Crystal & Space group & Functional & Remark & Result \\
\hline
K2AgI2Br & Immm & r2SCAN & - & hole mass (harmonic mean over directions) 0.986 m_e \\
In5GaP6 & P3m1 & r2SCAN & - & hole mass (harmonic mean over directions) 0.211 m_e \\
tetragonal ordered Rb$_{0.5}$Cs$_{0.5}$Ag$_{2}$P & #119 & PBEsol & - & hole mass (harmonic mean over directions) 0.312 m_e; shear modulus (Hill average) 4.75 GPa; Young's modulus (Hill average) 13.58 GPa; elastic constant C11 38.77 GPa; elastic constant C12 14.84 GPa; elastic constant C13 37.66 GPa \\
orthorhombic Cs$_{2}$SnSe$_{3}$ & #63 & TASK & doubtful & hole mass (harmonic mean over directions) 0.635 m_e \\
CsRb2NaF4 & Imm2 & r2SCAN & doubtful & hole mass (harmonic mean over directions) 4.320 m_e \\
hexagonal AsTeBr & #186 & rMS-RPBEl & - & hole mass (harmonic mean over directions) 0.584 m_e \\
rhombohedral ordered GeS$_{0.8}$Se$_{0.2}$ & #166 & HISS+SOC & doubtful & hole mass (harmonic mean over directions) 0.046 m_e \\
monoclinic ordered Y$_{2}$Se$_{1.5}$S$_{0.5}$Te & #5 & GLLB-SC & - & hole mass (harmonic mean over directions) 0.410 m_e \\